hexagonal gadolinium oxysulphide by HSE06 → ε_∞ 4.71, refraction index 2.17, birefringence Δn 0.002, reflectivity below the band gap 0.136, electronic part of the polarisability (α_el) 11.3 Å³ per formula unit [observed: refractive index 2.2]
monoclinic OsY2NaO6 [P21/c, monoclinic] by PBEsol+U → ε_∞ 5.12, lattice contribution to the static dielectric constant 15.3, refraction index 2.26, birefringence Δn 0.088, reflectivity below the band gap 0.150, electronic part of the polarisability (α_el) 16.8 Å³ per formula unit